interstitial H near the interface in model 2 of a-SiO2 on a-InGaZnO4, 3.5 Å inside a-InGaZnO4 from interface 2, coordinated by 1 O (q = +1) or by 1 Ga and 1 In (q = -1); HISS (remark: one site in one model; shallow levels aren't counted; its depth differs with its charge); stable charge across the gap of amorphous InGaZnO4: 1 e